[RPA+ on r2SCAN's orbitals] hexagonal La2O3, interstitial copper diffusion, q=+1 (remark: this method missed its lab check): activation energy for migration in the (0 0 1) plane = 0.48 eV
[DFT (r2SCAN)] polar orthorhombic HfO2, interstitial copper diffusion, q=+2, unpaired electrons: 1 (remark: this method missed its lab check): migration energy along the [0 0 1] direction = 1.83 eV
[RPA+ on r2SCAN's orbitals] ZnTe, Mn migration by the interstitial mechanism, zinc-blende, charge +1, unpaired electrons: 4 (remark: this method missed its lab check): 3D migration barrier = 0.44 eV
[DFT (r2SCAN)] WS2 in P63/mmc, N migration by the vacancy mechanism, bulk 2H, on S's site, paired with a vacancy of S, charge +1: (0 0 1) in-plane migration barrier = 3.52 eV, highest transition-state energy among solute hops = 3.52 eV